NaCeCuTe$_3$ (space group No. 63) by r2SCAN+rVV10 -> nearest neighbours (Cu–Te) 2.60 Å, nearest neighbours (Ce–Te) 3.06 Å, nearest neighbours (Na–Te) 3.28 Å